Computed values

Crystal; System; Functional; Remark; Result
P impurity at the hcp-Ru Σ13(31-40)[0001] STGB; replacing Ru at the most open boundary site, coverage of one solute atom per 0.83 nm²; r2SCAN meta-GGA; this method missed its lab check; segregation energy ΔE_seg from a bulk Ru substitutional site (negative if bound) -0.33 eV
P at the Ru(0001)/Ta-terminated WC-type TaN(0001) coincidence interface; solute replacing the most compressed Ru atom, one per 1.01 nm², 16:13 surface-cell coincidence, 13.9° rotation, strain on TaN 2.2% and 2.2%; r2SCAN meta-GGA; "not checked against measurements; an idealized interface, with no sites tried inside the TaN"; segregation energy ΔE_seg from a bulk Ru substitutional site (negative if bound) -0.31 eV
Mn at the coincidence interface of Ru(0001) with β-Si3N4(0001); one solute atom per 1.58 nm², matched at 25:3 surface cells, rotated by 30°, Si3N4 strained by 2.6% and 2.6%; DFT (PBEsol); "not checked against measurements; an idealized interface, with no sites tried inside the Si3N4"; solute segregation energy to the lowest-energy site from a substitutional site in bulk Ru (negative if bound) -0.36 eV
Mn at the coincidence interface of Ru(0001) with N-terminated TiN(111); one solute atom per 1.01 nm², matched at 16:13 surface cells, rotated by 13.9°, TiN strained by 0.3% and 0.3%; DFT (PBEsol); "not checked against measurements; an idealized interface, with no sites tried inside the TiN"; solute segregation energy to the lowest-energy site from a substitutional site in bulk Ru (negative if bound) -0.67 eV
interfacial Si at coincident Ru(0001)/w-AlN(000-1) (N-terminated); substitutional solute on the Ru sublattice at 1.0 Å from the interfacial plane, 0.76 nm² per solute, 4:3 supercell matching, rotation 30°, in-plane strain in AlN of 0.5% and 0.5%; r2SCAN meta-GGA; "not checked against measurements; an idealized interface, with no sites tried inside the AlN"; segregation energy ΔE_seg from a bulk Ru substitutional site (negative if bound) -0.44 eV